Within MACE-MPA-0 (machine-learned potential), Ag1 C1 Se3 (R-3c) (remark: doubtful: it relaxed to a cell whose proportions differ from the given one's by over 8%) is found to have an E_f of 0.35 eV per atom.